formula & symmetry & case & theory & computed band gap Eg [eV] \\
\hline
Al4InAs2Sb3 & Cm, No. 8 & uniaxial [010] strain of +2%, laterally clamped & DFT (PBEsol) & 0.79 \\